Computed values

Q: What does GGA-PBEsol give for Ta$_{2}$Pt$_{9}$Ni (space group P4/mmm, no. 123)?
A: The average DOS within approximately ±0.4 eV of the Fermi level is 0.738 states/eV per atom, the near-E$_{F}$ spin polarization is -24.40 % and the largest atomic spin magnetic moment is 0.600 μB.

Q: What does SevenNet-l3i5 (machine-learned potential) give for Fe$_{9}$AlGa$_{2}$ (space group P$\bar{3}$m1, no. 164)?
A: The bulk elastic modulus is 186 GPa.

Task: estimate the MS1 result for a neutral carbon monovacancy (VC) (next to 4 Si) in silicon carbide (space group Amm2, no. 38) (48-atom cell, C-rich) (remark: doubtful: it includes the strain energy of another functional's geometry).
Answer: E$_{form}$ 1.78 eV

Task: estimate the HSE result for a (101) film of Zr3Fe2Au (about 9 Å thick (on the ordered crystal's own axes), with Mn for the outermost Fe).
Answer: magnetic moment 0.45 Bohr magnetons per atom